Calculated properties

Task: estimate the PBE result for LaGeSi in No. 22.
Answer: near-Fermi-level density of states (DOS, window half-width ≈ 0.4 eV) 0.467 states/eV per atom